1. baddeleyite (O2Zr), Ge–Ta complex (GeZr–TaZr), charge 0, spin 1/2, about C1 symmetry, nucleus: Zr with 7 O at 2.05 to 2.28 Å, 3.65 Å from the atom with the most spin: HSE06 (remark: hardly checked against measurements for such a metal; this charge is never the stable one; the isotropic part is numerically unsure by about 3 MHz; the isotropic part lacks core polarization) isotropic ⁹¹Zr hyperfine coupling a -6.71 MHz